| Formula | Symmetry | System | Method | Remark | Result |
|---|---|---|---|---|---|
| gaseous Co(CF3)(CO)3 | - | name: tricarbonyl(trifluoromethyl)cobalt | ωB97M-V//ωB97X-D3(BJ) | not checked against measurements | vertical detachment energy (VDE) of the anion 2.79 eV |
| lithium-doped Hf₀.₅Zr₀.₅O₂, monoclinic P21/c polymorph, 6.25% cation-site substitution, 4.69% of O sites vacant as compensation | - | stress-free, one quasi-random Hf15Zr15Li2O61 cell | DFT (PBEsol) | - | mean static dielectric constant at fixed strain 18.5; lowest principal clamped static permittivity ε^S 16.0; median principal value of the static relative permittivity tensor, constant strain 19.3; largest principal static dielectric constant at fixed strain 20.0 |
| bare Ag(111) | - | O atom (in ClMoO2; bonded to Mo, and to Ag of the surface) of the adsorbed product of the step MoO2Cl2 → MoO2Cl* + Cl*, coverage 0.87 per nm² | r2SCAN ΔSCF on r2SCAN+rVV10 geometries | its lab check passed, but had no case like this; the product may have lower forms | O 1s core-level binding energy relative to EF (calibrated against one experimental peak) 529.99 eV |
| hydroxylated α-cristobalite SiO₂(101) (single silanols, 4.9 OH/nm²) | - | band of the O-H stretch of hydrogen-bonded OH bonded to Si (one mode per cell) at the reacting site after the step O-HfCl3* + H2O2 → O-HfCl2(OOH)* + HCl (earlier: HfCl4 binds at O-H and loses Cl as HCl), 1.6 nm² cell | HSE06-D3(BJ) | the product may have lower forms | average bond length for the stretching mode 0.969 angstrom |
| Ir | #225 | (111) cleavage through a layer of interstitial B, 3.91 B per nm² or 1 per 4 primitive cells of the plane, neutral cell, cut between atomic planes 2.22 Å apart | RPBE on rescaled r2SCAN geometries | not checked against measurements | change in relaxed cleavage energy per boron atom (energy of segregation from the crystal to the cleaved surface, negative means embrittlement) -1.04 eV; relative change in relaxed work of separation with respect to the pure crystal -15.4 %; Griffith work of fracture after relaxation (both fracture surfaces together) 3.51 J/m2 |
| Cp adsorbed on Si-terminated NiSi2(111) precovered with 7.8 O per nm² | - | 1.15 nm² cell | rev-vdW-DF2 | the layer has a lower arrangement that the search missed; the search may have missed a lower arrangement of the layer; may include a further rebuilding of the surface | net Bader charge of the adsorbate -0.97 e; Δφ on adsorption -0.52 eV; highest-frequency harmonic mode of the adsorbate 3141 cm-1 |
| monoclinic ZrO₂ | - | Cl–Ga complex (Cl_{O}–Ga_{Zr}), in its lowest form at each charge | HSE06 hybrid DFT | not checked against measurements | lowest eigenvalue of the elastic dipole tensor in charge state -2, with the Fermi level at the VBM (positive for lattice expansion) 4.8 eV; elastic dipole P_mid (intermediate eigenvalue, positive for outward expansion of the crystal), charge -2, EF = VBM 12.6 eV; elastic dipole tensor, max. principal value (q = -2, EF at VBM, > 0 for expansion) 14.9 eV |
| Ga₂O₃ (amorphous) | - | O atom (bonded to 4 Ga at 1.93 to 2.10 Å), defect-free, quenched sample 7 | r2SCAN meta-GGA | such values missed their lab check; a learned potential made the glass | NQCC C_Q for ¹⁷O -1.80 MHz; EFG asymmetry parameter η 0.50 |
| Al3Ti | I4/mmm | free-standing 2.88 nm thick (101) film, D022 structure, 33 atomic layers, both faces Al-terminated and cut 0.87 Å above the next Al layer, 300 K, current along [010] | RPBE on rescaled r2SCAN geometries | not checked against measurements | ballistic Landauer conductance per width 16.4 G₀/nm; Sharvin conductance per unit area 0.435 ×10¹⁵ S/m²; area-normalized ballistic conductance relative to bulk 0.811; σ/σ_bulk (same constant τ) 0.674 |
| O-substituted N dangling bond (two Si and one Ga back-bond) near the interface of Si₃N₄ grown on the polar faces of GaN | - | 1.3 Å into the amorphous Si3N4 from interface 1, the Ga face, (0001), of GaN against Si3N4 | HSE06 hybrid DFT | one site in one model; shallow levels aren't counted | stable charge from the valence band maximum to the conduction band minimum of GaN 0.00 e |
| clean Cu(111) | - | band of the C-C stretch of CH bonded to two C and Cu (mixed with the C-C stretch of CH bonded to two C; the lower in wavenumber of 2 such; one mode per cell) at the reacting site after the step RuCp2 → Ru(C5H5)* + C5H5*, 0.9 nm² cell | rev-vdW-DF2 | the product may have lower forms | average bond length for the stretching mode 1.433 angstrom |
| baddeleyite-type HfO₂ | - | Lu–Si complex (Lu_{Hf}–Si_{Hf}), charge 0, spin 1/2, about C1 symmetry | HSE06 hybrid DFT | a lower, rearranged state exists | net spin magnetization summed over all Hf sites -0.02 electrons; net spin magnetization summed over all Lu sites 0.00 electrons; net spin magnetization summed over all O sites 1.02 electrons; net spin magnetization summed over all Si sites 0.00 electrons |
| gas-phase dissociative electron attachment e⁻ + VCpF → VCp + F⁻ | - | - | CCSD(T)//ωB97X-D3(BJ) | not checked against measurements | 0 K thermochemical threshold energy 3.36 eV |
| diamond (C) | - | Mg–H complex (Mg_{C}–Hᵢ), charge +1, spin 1, about C3v symmetry, nucleus: C with 4 C at 1.50 to 1.55 Å, 2.34 Å from the atom with the most spin, mean of 3 alike | r2SCAN on HSE06 geometries | in a test radical the isotropic part was over 25% off the all-electron value | ¹³C Fermi contact term a 8.35 MHz; axial component b of the carbon-13 hyperfine tensor (A∥ = a + 2b) 1.88 MHz |
| aqueous conversion of [Ce(C3H3O4)(H2O)7]³⁺ (tricapped trigonal prismatic, singlet, ligand bound by 2 carboxyl O, protonated at carboxyl O) to [Ce(C3H3O4)(H2O)8]³⁺ (tricapped trigonal prismatic, singlet, ligand bound by 1 carboxyl O, protonated at carboxyl O) | - | balanced by liquid water; ligand, in any protonation state: malonate | PBE0-D3(BJ)/SMD//B3LYP-D4 with no outer waters | not checked against measurements | standard Gibbs energy change (ΔG°, 25 °C) 4.6 kJ mol⁻¹ |
| amorphous gallium-zinc oxide (1:1 Ga:Zn) | - | 90 O atoms, defect-free, quenched sample 7 | r2SCAN meta-GGA | not checked against measurements; a learned potential made the glass | average initial-state O 1s binding energy shift of the 35 atoms bonded to 2 Ga and 1 Zn, relative to the average over all O atoms 0.02 eV; average initial-state O 1s binding energy shift of the 11 atoms bonded to 2 Ga and 2 Zn, relative to the average over all O atoms 0.12 eV; initial-state ΔBE(O 1s), avg. of the 9 atoms bonded to 3 Ga vs. avg. of all O 0.14 eV; average initial-state O 1s binding energy shift of the 16 atoms bonded to 1 Ga and 2 Zn, relative to the average over all O atoms -0.33 eV; average initial-state O 1s binding energy shift of the 15 atoms bonded to 1 Ga and 3 Zn, relative to the average over all O atoms 0.18 eV; initial-state ΔBE(O 1s), avg. of the 4 atoms bonded to 4 Zn vs. avg. of all O -0.21 eV |